Calculated properties

Calculations on Ru₃PtAl₄ [Pmmm] with r2SCAN meta-GGA yield a formation energy of -0.89 eV per atom. With DFT (PBEsol), we obtain for Ru₃Ir₄Co [Amm2] a formation energy of 0.02 eV per atom. Calculations on C12H16Cl2AgN4O2 [P-1] with r2SCAN meta-GGA (remark: doubtful: it includes the strain energy of another functional's geometry) yield a formation energy of -0.21 eV per atom. Calculations on CaCd [Pnma] with DFT (PBEsol) yield a formation energy of -0.31 eV per atom. With HSE06 hybrid DFT, we obtain for V₅W₂ [R3̄m] a formation energy of -0.06 eV per atom. Calculations on Sr₂PtAl [R3m] with r²SCAN+rVV10 (remark: doubtful: it includes the strain energy of another functional's geometry) yield a formation energy of -0.69 eV per atom. Calculations on SnHg₅S₆ [P2/m] with r2SCAN meta-GGA (remark: doubtful) yield a formation energy of -0.15 eV per atom. With PET-OMat-S (machine-learned potential), we obtain for W₄CoRhAl₆ [P3̄m1] a formation energy of -0.26 eV per atom. Calculations on Ba4Zr3Se10 [I4/mmm] with DFT (PBEsol) yield a formation energy of -1.68 eV per atom. With r2SCAN meta-GGA, we obtain for Hf6NiAs2 [P-62m] (remark: doubtful: it includes the strain energy of another functional's geometry) a formation energy of -0.75 eV per atom. With r2SCAN meta-GGA, we obtain for InAlAsSb [Pmmn] (remark: doubtful: it includes the strain energy of another functional's geometry) a formation energy of 0.02 eV per atom. Calculations on Zn₂Pb₂AsP₂Sb [P1] with PET-MAD-S 1.6 (machine-learned potential) yield a formation energy of -0.07 eV per atom.